r²SCAN run on Cu (space group Fm-3m), cleavage through a sheet of Be on Cu sites in the (111) plane, 4.52 Be per nm² or 1 per 4 primitive cells of the plane, neutral cell, cut between atomic planes 2.06 Å apart finished: rigid separation energy (at a rigid opening of 2.2 Å) = 2.982 J/m², rigid separation energy (rigidly separated, far apart) = 3.259 J/m²
optB88-vdW//rev-vdW-DF2 run on the reaction CHNH* → CNH* + H* on Ru/Si-terminated CsCl-type RuSi(110) (remark: the same calculation in rev-vdW-DF2 missed its lab check) finished: activation barrier from the adsorbed reactant = 0.92 eV
r2SCAN+rVV10//rev-vdW-DF2 run on the reaction NH3* + Br* → NH2* + HBr* on N-terminated ε-TaN(10-11) (remark: the same calculation in rev-vdW-DF2 missed its lab check; probably too high; only an estimate, as no saddle converged) finished: activation barrier from the separately adsorbed reactants = 2.18 eV
r2SCAN ΔSCF on r2SCAN+rVV10 geometries run on a-InGaZnO4 functionalized with OH at 6.9 groups/nm², surface O atom (bonded to Zn and Ga, and to Si of the adsorbate; 0.5 Å below the adsorbate-free surface's top heavy atom) beside reacted SiH2Cl2 (split into ClH2Si (on O) and Cl (on Ga)), coverage 0.86 per nm² (remark: its lab check passed, but had no case like this; one small patch, and a learned potential made the glass; the surface is metastable, as it has a lower form; other products may be lower) finished: core-level O 1s binding energy (from the vacuum level of the adsorbate-free surface, calibrated to one measured line) = 536.33 eV, core-level O 1s binding-energy shift (relative to the substrate's own line) = 1.78 eV, initial-state part of the O 1s shift (relative to the substrate's own line) = 0.83 eV, final-state (screening) part of the O 1s shift (relative to the substrate's own line) = 0.95 eV